DFT results

Calculations on a 6-atom Nb cluster on monolayer WSe2 (lowest flat-lying form) with r2SCAN+rVV10 yield a smallest Nb-Nb separation within the cluster of 2.19 Å, a nearest-neighbor distance to a surface Se atom of 2.66 Å, a Σq_Bader over the cluster atoms of 1.29 e, a sum of the Hirshfeld spin moments of the cluster atoms of 0.1 Bohr magnetons and an adhesion energy from a single-point free-cluster reference at the supported geometry (positive if bound) of 4.26 eV.